Calculated properties

- Pd7B3 (space group P63mc), (11-21) surface: DFT (PBEsol) specific surface energy 1.84 J/m2
- Ga2Se3 (space group P-3m1): r2SCAN+rVV10 heat of formation -0.53 eV atom⁻¹ [experiment: Ga2Se3 (phase not stated): formation enthalpy = -406 kJ/mol (298 K, emf cell)]
- tetragonal Ni₅GaAl₂ (space group I4/mmm, no. 139): DFT (r2SCAN) heat of formation -0.45 eV atom⁻¹
- monoclinic Bi₂₄OsTe₂₃Se₂₄ (space group Cm, no. 8): r2SCAN+rVV10 volume 31.8 Å³/atom
- α-KErW: DD-r2SCANH (remark: 4f levels left out) theoretical band gap 6.05 eV
- orthorhombic PNF₂ (space group Cmc2₁, no. 36), C_{N}: r2SCAN+rVV10, against HSE06's band edges donor CTL below the CB minimum 6.94 eV, acceptor ionization energy ΔEA from the valence band edge 3.53 eV, deepest defect transition level, from the nearer of the VBM and CBM 3.53 eV, defect-related photoluminescence (PL) peak energy 2.95 eV, classical barrier for nonradiative carrier capture 1.84 eV
- Ag32Sn7RuSe32 (space group Cm): hybrid DFT (HSE06) theoretical band gap 0.88 eV
- aragonite calcium carbonate: hybrid DFT (HSE06) theoretical band gap 6.26 eV